First-principles data

1. MgTi3N4 [Pm-3m]: OFR2 formation energy -1.75 eV/atom
2. RbSc15O4 [P-6m2]: r2SCAN meta-GGA density 3.30 g/cm³, energy above competing phases 76 meV/atom, cohesive energy 4.84 eV/atom, states at Fermi level 0.47 per eV per atom